A (001) slab of Zn<sub>3</sub>Cu<sub>2</sub>Au<sub>4</sub> (thickness: approx. 12 Å, indexing: ordered cell, substitution: Cd for outermost Au) was studied in HSE, where its calculated band-gap energy equals 0.00 eV.

Within optB88-vdW, a neutral missing Sn atom (VSn) in SnPt<sub>6</sub>Mg (No. 123) (32-atom host supercell) is found to have a density of states N(E) averaged over approximately E<sub>F</sub> ± 0.4 eV of 0.722 states/eV per atom.

The (100) facet of ZnP<sub>2</sub> (No. 33) (film 18.4 angstroms in thickness) was studied in GGA-PBEsol, where its CBM depth below vacuum equals 3.72 eV.

Within HISS, a freestanding sheet of PtHfSe<sub>3</sub>Te (No. 8) (2 monolayers) is found to have a calculated direct gap E<sub>g</sub>,dir of 0.855 eV.

A Cr-on-Al substitution (CrAl) in Al<sub>12</sub>Mn (No. 204) (on 1 of 24 sublattice sites) was studied in GGA-PBEsol, where its density of states N(E) averaged over approximately E<sub>F</sub> ± 0.4 eV equals 0.421 states/eV per atom, its spin polarisation near the Fermi level equals 0.90 %, its net magnetic moment of the simulation cell (spin only) equals 3.106 μ_B and its maximum local spin moment equals 2.386 μ_B.

A Bi-on-Te substitution (BiTe) (site 2 of 3) in Zn<sub>3</sub>SeTe<sub>2</sub> (No. 25) (on 1 of 8 sublattice sites) was studied in r²SCANh, where its calculated widest DOS gap near the Fermi level E<sub>F</sub> equals 0.638 eV and its calculated HOMO-LUMO energy gap ΔE<sub>HL</sub> equals 0.000 eV.

Within HSE03, a freestanding sheet of Te<sub>2</sub>As<sub>2</sub>Se (No. 166) (3 monolayers) is found to have a calculated direct gap E<sub>g</sub>,dir of 1.003 eV.

Within r²SCAN+rVV10, Ir<sub>3</sub>Y<sub>5</sub> (No. 193) is found to have a density of states N(E) averaged over approximately E<sub>F</sub> ± 0.4 eV of 0.667 states/eV per atom.

Within vdW-DF2, the (010) facet of SnCdPb<sub>3</sub>Te<sub>5</sub> (No. 8) (film 4.5 angstroms in thickness) is found to have an IP of 5.17 eV.

Within rev-vdW-DF2, an O-on-C substitution (O<sub>C</sub>) (site 3 of 7) in Nb<sub>2</sub>Ta<sub>3</sub>V<sub>2</sub>C<sub>7</sub> (No. 160) (4.76% O doping) is found to have a density of states N(E) averaged over approximately E<sub>F</sub> ± 0.4 eV of 0.385 states/eV per atom.

Au<sub>4</sub>Rb<sub>3</sub>Cs (No. 166) was studied in GGA-PBEsol, where its bulk modulus equals 16 GPa.

Cu2C3S3 (P-1) was studied in LDA, where its density of states N(E) averaged over approximately E<sub>F</sub> ± 0.4 eV equals 0.242 states/eV per atom.

The (11-20) surface of BaGaAl (P-6m2) (8.9 Å film) was studied in PBEsol+D3(BJ) (remark: doubtful: it includes the strain energy of another functional's geometry), where its surface energy equals 1.09 J/m2.

Within r²SCAN+D4, the (100) facet of Rb<sub>2</sub>Cs<sub>2</sub>OAt<sub>2</sub> (No. 139) (film 8.5 angstroms in thickness) is found to have an IP of 2.67 eV.

The (110) facet of AlCoRh<sub>2</sub> (No. 225) (film 8.3 angstroms in thickness) was studied in HSE (remark: doubtful), where its spin polarisation near the Fermi level equals -42.61 %.

Within r²SCAN+D3(BJ)-ATM, a Cu-on-Ru substitution (CuRu) in RuTa<sub>2</sub>Si<sub>2</sub> (No. 12) (on 1 of 6 sublattice sites) is found to have a ΔE<sub>sub</sub> of 2.44 eV.

Within r²SCAN+rVV10, MnFe2Rh9 (P4/mmm) (remark: not the ground state) is found to have a density of states N(E) averaged over approximately E<sub>F</sub> ± 0.4 eV of 1.112 states/eV per atom, a spin polarisation near the Fermi level of 16.01 % and a maximum local spin moment of 3.819 μ_B.

Within GGA-PBEsol, a (001) slab of PtNi (about 8 Å thick, with cobalt in place of the outermost nickel) is found to have an average nearest-neighbor distance ⟨d<sub>NN</sub>⟩ of 2.577 angstrom, a thickness d from the bottommost to the topmost atom of 5.687 angstrom and a nearest-neighbour separation between a substitutional atom and the host film of 2.566 angstrom.

In<sub>2</sub>TeS (No. 46) was studied in HSE, where its calculated band-gap energy equals 0.40 eV.

Co<sub>12</sub>Ir<sub>3</sub>RuNb<sub>8</sub> (No. 166) was studied in GGA-PBEsol, where its calculated band-gap energy equals 0.00 eV.

The (111) facet of Co<sub>6</sub>BSn<sub>2</sub> (No. 225) (film 8.6 angstroms in thickness) was studied in r²SCAN (remark: doubtful), where its density of states N(E) averaged over approximately E<sub>F</sub> ± 0.2 eV equals 0.641 states/eV per atom, its spin polarisation near the Fermi level equals -24.33 % and its maximum local spin moment equals 1.622 μ_B.

The (0001) facet of Ga<sub>2</sub>Mn<sub>2</sub>Si (No. 164) (film 14.9 angstroms in thickness) was studied in r²SCAN, where its density of states N(E) averaged over approximately E<sub>F</sub> ± 0.2 eV equals 0.497 states/eV per atom, its spin polarisation near the Fermi level equals -53.93 % and its maximum local spin moment equals 3.369 μ_B.

The (100) facet of Zn<sub>5</sub>AuCa<sub>6</sub> (No. 65) (film 7.7 angstroms in thickness) was studied in r²SCAN, where its E<sub>vac</sub> − E<sub>F</sub> equals 3.07 eV.

A neutral In vacancy in Zr4InC2Se (P-6m2) (32-atom cell) was studied in TM, where its density of states N(E) averaged over approximately E<sub>F</sub> ± 0.4 eV equals 0.358 states/eV per atom.

The (11-20) facet of WNbHfC<sub>3</sub> (No. 156) (film 6.3 angstroms in thickness) was studied in r²SCAN, where its E<sub>vac</sub> − E<sub>F</sub> equals 3.77 eV.

A freestanding sheet of GaInSSe was studied in GGA-PBEsol, where its IP equals 5.86 eV.

Zn<sub>4</sub>Hg<sub>2</sub>SeTe<sub>5</sub> (No. 156) was studied in HSE, where its calculated widest DOS gap near the Fermi level E<sub>F</sub> equals 0.614 eV and its calculated HOMO-LUMO energy gap ΔE<sub>HL</sub> equals 0.614 eV.

The (110) facet of Bi<sub>2</sub>Ge<sub>2</sub>O<sub>7</sub> (No. 12) (film 17.0 angstroms in thickness) was studied in r²SCAN+D3(BJ), where its surface energy equals 0.59 J/m2.

Ga<sub>4</sub>Pt<sub>2</sub>Y<sub>3</sub> (No. 12) was studied in PET-OMat-S (machine-learned potential) (remark: without LO-TO splitting), where its highest optical phonon frequency at Γ equals 219 cm^-1.

Within BLYP, the (100) facet of HgK<sub>2</sub>GeSe<sub>4</sub> (No. 121) (film 7.9 angstroms in thickness) is found to have a calculated direct gap E<sub>g</sub>,dir of 2.296 eV.

A neutral Se-on-Ga antisite (site 6 of 7) in Ga7AlTe4Se4 (P3m1) (48-atom cell) was studied in N12, where its net magnetic moment of the simulation cell (spin only) equals 0.962 μ_B and its maximum local spin moment equals 0.155 μ_B.

Within GGA-PBEsol, a substitutional Sc dopant (ScCo) in hcp Co (No. 194) (on 1 of 36 sublattice sites) is found to have a unit-cell parameter a of 2.471 angstrom, a cell parameter along the c axis of 4.000 angstrom, an average distance from the dopant site to its 12 nearest neighbors of 2.544 angstrom and a volume change per atom of 1.862 %.